* clean Ir(111) surface, surface Ir atom (bonded to 9 Ir, and to S of the adsorbate; 0.3 Å above the adsorbate-free surface's top heavy atom) beside reacted SF6 (split into F3S (on Ir) and 3 × F (on Ir)), coverage 0.98 per nm²: PBEsol ΔSCF on r2SCAN+rVV10 geometries (remark: its lab check passed, but had no case like this; other products may be lower) Ir 4f7/2 BE (vs. E_F, one-point calibration to experiment) 61.05 eV, iridium 4f7/2 core-electron binding energy shift (ΔCEBE) from the same level in the substrate 0.24 eV